Calculated properties

Q: What does r²SCAN+rVV10 give for a surface Rh atom (bonded to 9 Rh, and to O of the adsorbate; 0.1 Å above the adsorbate-free surface's top heavy atom) beside intact adsorbed H2O on clean Rh(111) (coverage 1.01 per nm²)?
A: The minimum bond distance r_min(Rh–Rh) is 2.68 Å, the maximum Rh–Rh bond length is 2.70 Å and the substrate–adsorbate bond distance d(Rh–O) is 2.24 Å.